{"compound": "ordered CdS0.125Se0.875", "space_group": "#156", "method": "PBEsol", "E_form [eV/atom]": -0.56}
{"compound": "H2GaCl5", "space_group": "P1", "method": "rev-vdW-DF2", "E_form [eV/atom]": -0.88}
{"compound": "Ru2SrO6", "space_group": "#162", "method": "MACE-MPA-0 (machine-learned potential)", "E_form [eV/atom]": -1.60}
{"compound": "Ti2Al2O7", "space_group": "#15", "method": "r2SCAN", "E_form [eV/atom]": -3.29}
{"compound": "TiAu3NaTe4", "space_group": "#215", "method": "HSE06", "remark": "doubtful: it includes the strain energy of another functional's geometry", "E_form [eV/atom]": -0.52}
{"compound": "RbKNaCuF6", "space_group": "F-43m", "method": "LAK", "E_form [eV/atom]": -2.74}
{"compound": "TaWRhNi5", "space_group": "Amm2", "method": "r2SCAN", "E_form [eV/atom]": -0.21}
{"compound": "Ag2CdGeO3Se", "space_group": "Cm", "method": "HSE06", "E_form [eV/atom]": -0.77}
{"compound": "InFe3Mg2", "space_group": "#166", "method": "r2SCAN", "E_form [eV/atom]": 0.15}
{"compound": "ordered ZnSe0.8Te0.2", "space_group": "#71", "method": "r2SCAN", "E_form [eV/atom]": -0.46}
{"compound": "Al5P2As2Sb", "space_group": "R3m", "method": "rSCAN", "remark": "doubtful: it includes the strain energy of another functional's geometry", "E_form [eV/atom]": -0.57}
{"compound": "Cu6AlGe", "space_group": "P4/mmm", "method": "HSE06", "E_form [eV/atom]": -0.10}